Calculated properties

Formula	System	Functional	Total-energy difference E − E_R3m [meV per atom]
wurtzite carborundum	wurtzite starting geometry	GGA-PBEsol	2.87